MnTiNbAu (P4mm, tetragonal) was studied in PET-OMat-S (machine-learned potential), where its C44 equals 62.96 GPa, its Voigt-Reuss-Hill Poisson ratio ν_VRH equals 0.331, its polycrystalline longitudinal elastic wave velocity vl equals 4.521 km s⁻¹, its transverse wave speed cT in a polycrystalline solid equals 2.275 km s⁻¹ and its Debye temperature from elastic wave velocities equals 298.9 K. Within SevenNet-l3i5 (machine-learned potential), SrCaRhGa (R3m, rhombohedral) is found to have a C44 of 5.78 GPa, a Voigt-Reuss-Hill Poisson ratio ν_VRH of 0.361, a polycrystalline longitudinal elastic wave velocity vl of 3.122 km s⁻¹, a transverse wave speed cT in a polycrystalline solid of 1.454 km s⁻¹ and a Debye temperature from elastic wave velocities of 153.0 K. Ba2Al7Ge (P-4m2) was studied in PET-OMat-S (machine-learned potential), where its C44 equals 32.47 GPa, its Voigt-Reuss-Hill Poisson ratio ν_VRH equals 0.281, its polycrystalline longitudinal elastic wave velocity vl equals 4.789 km s⁻¹, its transverse wave speed cT in a polycrystalline solid equals 2.645 km s⁻¹ and its Debye temperature from elastic wave velocities equals 304.9 K. calcite-type lutetium borate was studied in r2SCAN meta-GGA, where its C44 equals 74.42 GPa, its Voigt-Reuss-Hill Poisson ratio ν_VRH equals 0.308, its polycrystalline longitudinal elastic wave velocity vl equals 6.093 km s⁻¹, its transverse wave speed cT in a polycrystalline solid equals 3.209 km s⁻¹ and its Debye temperature from elastic wave velocities equals 475.5 K. Within HSE06 hybrid DFT, Fe₄HfSi₃ (P4/mmm, tetragonal) is found to have a C44 of 137.5 GPa, a Voigt-Reuss-Hill Poisson ratio ν_VRH of 0.246, a polycrystalline longitudinal elastic wave velocity vl of 7.244 km s⁻¹, a transverse wave speed cT in a polycrystalline solid of 4.203 km s⁻¹ and a Debye temperature from elastic wave velocities of 620.1 K. Sn8Si7C (R3m) was studied in DFT (PBEsol), where its C44 equals 30.51 GPa, its Voigt-Reuss-Hill Poisson ratio ν_VRH equals 0.270, its empirically estimated Vickers hardness equals 5.136 GPa, its polycrystalline longitudinal elastic wave velocity vl equals 4.785 km s⁻¹, its transverse wave speed cT in a polycrystalline solid equals 2.687 km s⁻¹ and its Debye temperature from elastic wave velocities equals 302.4 K. SrPbTeO₆ (P312, trigonal) was studied in PET-OMAD-S (machine-learned potential), where its C44 equals 34.98 GPa, its Voigt-Reuss-Hill Poisson ratio ν_VRH equals 0.301, its polycrystalline longitudinal elastic wave velocity vl equals 4.618 km s⁻¹, its transverse wave speed cT in a polycrystalline solid equals 2.465 km s⁻¹ and its Debye temperature from elastic wave velocities equals 328.5 K. Within SevenNet-0 (machine-learned potential), TiV₅C₃ (R3, rhombohedral) (remark: doubtful: the cell is unstable against strain in DFT) is found to have a C44 of 58.03 GPa, a Voigt-Reuss-Hill Poisson ratio ν_VRH of 0.324, a polycrystalline longitudinal elastic wave velocity vl of 6.800 km s⁻¹, a transverse wave speed cT in a polycrystalline solid of 3.470 km s⁻¹ and a Debye temperature from elastic wave velocities of 515.1 K. Within MACE-MPA-0 (machine-learned potential), BaSnN (P4₂/mmc, tetragonal) is found to have a C44 of 23.16 GPa, a Voigt-Reuss-Hill Poisson ratio ν_VRH of 0.255, a polycrystalline longitudinal elastic wave velocity vl of 3.428 km s⁻¹, a transverse wave speed cT in a polycrystalline solid of 1.966 km s⁻¹ and a Debye temperature from elastic wave velocities of 223.9 K. Cd4HgSeTe4 (I-4) was studied in Stillinger-Weber (force field), where its C44 equals 24.10 GPa, its Voigt-Reuss-Hill Poisson ratio ν_VRH equals 0.301, its polycrystalline longitudinal elastic wave velocity vl equals 3.370 km s⁻¹, its transverse wave speed cT in a polycrystalline solid equals 1.797 km s⁻¹ and its Debye temperature from elastic wave velocities equals 187.1 K. YAuSe₂ (R3̄m, rhombohedral) was studied in DFT-LDA, where its C44 equals -5.43 GPa. Sr2SbH (P4/nmm) was studied in PET-MAD-S 1.6 (machine-learned potential), where its C44 equals 13.59 GPa, its Voigt-Reuss-Hill Poisson ratio ν_VRH equals 0.245, its polycrystalline longitudinal elastic wave velocity vl equals 3.794 km s⁻¹, its transverse wave speed cT in a polycrystalline solid equals 2.206 km s⁻¹ and its Debye temperature from elastic wave velocities equals 242.4 K. Within MACE-MPA-0 (machine-learned potential), AgLa₂ (P4/mmm, tetragonal) is found to have a C44 of 23.24 GPa, a Voigt-Reuss-Hill Poisson ratio ν_VRH of 0.295, a polycrystalline longitudinal elastic wave velocity vl of 2.984 km s⁻¹, a transverse wave speed cT in a polycrystalline solid of 1.610 km s⁻¹ and a Debye temperature from elastic wave velocities of 170.7 K. RbKCsRhH₆ (P3m1, trigonal) was studied in PET-OMAD-S (machine-learned potential), where its C44 equals 9.69 GPa, its Voigt-Reuss-Hill Poisson ratio ν_VRH equals 0.209, its polycrystalline longitudinal elastic wave velocity vl equals 2.809 km s⁻¹, its transverse wave speed cT in a polycrystalline solid equals 1.703 km s⁻¹ and its Debye temperature from elastic wave velocities equals 199.8 K. Within DFT (PBEsol), Ti₂TaCd (Fm3̄m, cubic) is found to have a C44 of 53.43 GPa, a ħω_p (directional average) of 3.823 eV, an orientation-averaged ρλ product of 10.35 10⁻¹⁶ Ω m², a Voigt-Reuss-Hill Poisson ratio ν_VRH of 0.375, a polycrystalline longitudinal elastic wave velocity vl of 4.435 km s⁻¹ and a transverse wave speed cT in a polycrystalline solid of 1.985 km s⁻¹. CsGaF₄ (P4/mmm, tetragonal) was studied in PET-MAD-S 1.6 (machine-learned potential), where its C44 equals 23.66 GPa, its Voigt-Reuss-Hill Poisson ratio ν_VRH equals 0.262, its polycrystalline longitudinal elastic wave velocity vl equals 4.557 km s⁻¹, its transverse wave speed cT in a polycrystalline solid equals 2.587 km s⁻¹ and its Debye temperature from elastic wave velocities equals 339.0 K. Within PET-MAD-S 1.6 (machine-learned potential), AlPbO3 (P-31m) is found to have a C44 of 10.56 GPa and a Voigt-Reuss-Hill Poisson ratio ν_VRH of 0.343. Sc₂GeS (R3̄m, rhombohedral) was studied in PET-OMAD-S (machine-learned potential), where its C44 equals 76.08 GPa, its Voigt-Reuss-Hill Poisson ratio ν_VRH equals 0.267, its polycrystalline longitudinal elastic wave velocity vl equals 5.850 km s⁻¹, its transverse wave speed cT in a polycrystalline solid equals 3.298 km s⁻¹ and its Debye temperature from elastic wave velocities equals 411.6 K. Within MACE-MPA-0 (machine-learned potential), TaTiSiC₃ (P3m1, trigonal) is found to have a C44 of 44.52 GPa, a Voigt-Reuss-Hill Poisson ratio ν_VRH of 0.327, a polycrystalline longitudinal elastic wave velocity vl of 6.071 km s⁻¹, a transverse wave speed cT in a polycrystalline solid of 3.079 km s⁻¹ and a Debye temperature from elastic wave velocities of 442.3 K. Within optB88-vdW, LiHg₂TlSe₄ (I4̄2m, tetragonal) is found to have a C44 of 16.37 GPa, a Γ-point frequency of the computational cell's topmost phonon branch of 340.4 1/cm, a Voigt-Reuss-Hill Poisson ratio ν_VRH of 0.367, a polycrystalline longitudinal elastic wave velocity vl of 2.731 km s⁻¹, a transverse wave speed cT in a polycrystalline solid of 1.253 km s⁻¹ and a Debye temperature from elastic wave velocities of 135.9 K. TiCoPtGa (I4̄m2, tetragonal) was studied in MACE-MPA-0 (machine-learned potential), where its C44 equals 76.28 GPa and its Voigt-Reuss-Hill Poisson ratio ν_VRH equals 0.340. dolomite-type SrMgC₂O₆ was studied in MACE-MPA-0 (machine-learned potential), where its C44 equals 27.42 GPa, its Voigt-Reuss-Hill Poisson ratio ν_VRH equals 0.309, its polycrystalline longitudinal elastic wave velocity vl equals 6.160 km s⁻¹, its transverse wave speed cT in a polycrystalline solid equals 3.236 km s⁻¹ and its Debye temperature from elastic wave velocities equals 471.9 K. Within DFT (PBEsol), CsKIn2Pb2 (P4mm) is found to have a C44 of 5.35 GPa, a Voigt-Reuss-Hill Poisson ratio ν_VRH of 0.280, a polycrystalline longitudinal elastic wave velocity vl of 2.077 km s⁻¹, a transverse wave speed cT in a polycrystalline solid of 1.148 km s⁻¹ and a Debye temperature from elastic wave velocities of 114.4 K. In₂Ga₃P₄Sb (R3m, rhombohedral) was studied in SOGGA, where its C44 equals 32.69 GPa, its Voigt-Reuss-Hill Poisson ratio ν_VRH equals 0.283, its empirically estimated Vickers hardness equals 5.335 GPa, its polycrystalline longitudinal elastic wave velocity vl equals 4.923 km s⁻¹, its transverse wave speed cT in a polycrystalline solid equals 2.708 km s⁻¹ and its Debye temperature from elastic wave velocities equals 313.3 K. Within DFT (PBEsol), In₃AlP₃Bi (R3m, rhombohedral) is found to have a C44 of 24.20 GPa, a Voigt-Reuss-Hill Poisson ratio ν_VRH of 0.301, a polycrystalline longitudinal elastic wave velocity vl of 4.262 km s⁻¹, a transverse wave speed cT in a polycrystalline solid of 2.275 km s⁻¹ and a Debye temperature from elastic wave velocities of 253.2 K. YVN₂ (P6₃/mmc, hexagonal) was studied in PET-OMat-S (machine-learned potential), where its C44 equals 122.4 GPa, its Voigt-Reuss-Hill Poisson ratio ν_VRH equals 0.219, its polycrystalline longitudinal elastic wave velocity vl equals 7.824 km s⁻¹, its transverse wave speed cT in a polycrystalline solid equals 4.694 km s⁻¹ and its Debye temperature from elastic wave velocities equals 692.7 K. Within DFT (PBEsol), PtAlSi (F-43m) is found to have a C44 of 53.54 GPa, a ħω_p (directional average) of 7.123 eV, an orientation-averaged ρλ product of 10.02 10⁻¹⁶ Ω m², a Voigt-Reuss-Hill Poisson ratio ν_VRH of 0.385, a polycrystalline longitudinal elastic wave velocity vl of 4.984 km s⁻¹ and a transverse wave speed cT in a polycrystalline solid of 2.158 km s⁻¹. Within DFT (PBEsol), Sc₃Y₂N₅ (I4/mmm, tetragonal) is found to have a C44 of 142.6 GPa, a Voigt-Reuss-Hill Poisson ratio ν_VRH of 0.198, a polycrystalline longitudinal elastic wave velocity vl of 8.642 km s⁻¹, a transverse wave speed cT in a polycrystalline solid of 5.304 km s⁻¹ and a Debye temperature from elastic wave velocities of 750.3 K. Within PET-MAD-S 1.6 (machine-learned potential), LaYCu₂Ge₂ (P3̄m1, trigonal) is found to have a C44 of 50.65 GPa, a Voigt-Reuss-Hill Poisson ratio ν_VRH of 0.240, a polycrystalline longitudinal elastic wave velocity vl of 4.683 km s⁻¹, a transverse wave speed cT in a polycrystalline solid of 2.737 km s⁻¹ and a Debye temperature from elastic wave velocities of 330.0 K. Within PET-OMat-S (machine-learned potential), La2Ag6AlGa3 (P-6m2) is found to have a C44 of 32.33 GPa, a Voigt-Reuss-Hill Poisson ratio ν_VRH of 0.333, a polycrystalline longitudinal elastic wave velocity vl of 3.705 km s⁻¹, a transverse wave speed cT in a polycrystalline solid of 1.856 km s⁻¹ and a Debye temperature from elastic wave velocities of 225.4 K. Within AM05, RbCsHgTe (F-43m) is found to have a C44 of 11.35 GPa, a Voigt-Reuss-Hill Poisson ratio ν_VRH of 0.286, a polycrystalline longitudinal elastic wave velocity vl of 2.119 km s⁻¹, a transverse wave speed cT in a polycrystalline solid of 1.161 km s⁻¹ and a Debye temperature from elastic wave velocities of 112.0 K. TaRu₃Co₂ (P6̄m2, hexagonal) was studied in SevenNet-0 (machine-learned potential), where its C44 equals 38.81 GPa, its Voigt-Reuss-Hill Poisson ratio ν_VRH equals 0.423, its polycrystalline longitudinal elastic wave velocity vl equals 4.516 km s⁻¹, its transverse wave speed cT in a polycrystalline solid equals 1.652 km s⁻¹ and its Debye temperature from elastic wave velocities equals 231.5 K.